r2SCAN+rVV10 gives PdCsCl₃ [Pm3̄m] a formation energy of -1.4 eV per atom.
r²SCAN gives Cu₂YKP₂ [P3̄m1] a nearest neighbours (Cu–P) of 2.31 Å, a nearest neighbours (Y–P) of 2.93 Å and a nearest neighbours (K–Cu) of 3.38 Å.
r²SCAN gives Hf₃CaNa₂O₈ [R3m] an electron mass (in the ab plane) of 1.1 m_e and an electron mass (along c) of 1.8 m_e.
r²SCAN gives TiNi6Zn3 [P21/m] a plasma frequency of 2.98 eV, a rms Fermi velocity of 3.04 ×10⁵ m/s, a resistivity times mean free path of 18.5 ×10⁻¹⁶ Ω m², a lowest plasma frequency of 2.17 eV, a highest plasma frequency of 3.37 eV and a resistivity times mean free path along best axis of 15.1 ×10⁻¹⁶ Ω m².
r²SCAN gives In₂Zr₆C [P4/mmm] a mean Bader basin volume (Zr) of 18.4 Å³, a mean Bader basin volume (In) of 30.1 Å³ and a mean Bader basin volume (C) of 14.8 Å³.
r2SCAN+rVV10 gives Dy₃NdK₄Te₈ [R3̄m] an electron mass (in the ab plane) of 0.45 m_e and an electron mass (along c) of 0.78 m_e.
r2SCAN+rVV10 gives InAg₂BaTe₄ [I4̄2m] a unscreened plasma energy of free electrons of 2.14 eV, a least unscreened plasma energy over polarisations of 1.03 eV, a lowest plasmon of 12.35 eV, a sunlight absorbed by an opaque piece of 71 %, a daylight through a 10 nm film of 51 % and a width of hyperbolic range of 0.01 eV.
r²SCAN predicts that Ba2Sr2Au [P4/mmm] has an interband ε2 (0.5 eV) of 42, an interband ε2 (0.75 eV) of 33, an interband ε2 (1 eV) of 25, an interband ε2 (1.25 eV) of 19, an interband ε2 (1.5 eV) of 14 and an interband ε2 (2 eV) of 8.3.
r²SCAN gives ZrAu₂Ge [P4/mmm] a formation energy of -0.4 eV per atom.
r2SCAN+rVV10 predicts that BaB₂Se₄ [Cccm] has an electron mass (along c) of 0.48 m_e, an electron mass (along b) of 0.51 m_e and an electron mass (along a) of 0.65 m_e.
r2SCAN+rVV10 shifted to the HSE06 gap gives Cs2Er2NpSe6 [C2/m] (remark: 4f levels left out) a computed onset above band gap of 0.31 eV, an onset of direct absorption at 10 per μm of 3.16 eV, a direct absorption at 589 nm of 0.00 per μm and an efficiency of an ideal solar cell 0.5 μm thick by direct absorption of 7.8 %.
r2SCAN+rVV10 predicts that PaSc₃K₃S₈ [R3̄m] has a formation energy of -2.0 eV per atom.
r2SCAN+rVV10 predicts that PuY₃Rb₃S₈ [R3̄m] has an electron effective mass of 10.00 electron masses.
r²SCAN gives IrNi₅Sc₆ [Cmmm] a mean Bader basin volume (Sc) of 10.6 Å³, a mean Bader basin volume (Ni) of 19.9 Å³ and a mean Bader basin volume (Ir) of 26.4 Å³.
r²SCAN gives Na4InPu3S8 [R-3m] a states at Fermi level with spin-orbit coupling of 0.10 per eV per atom.
r²SCAN gives AuNa₂F₆ [P2₁/c] a computed band gap of 1.2 eV.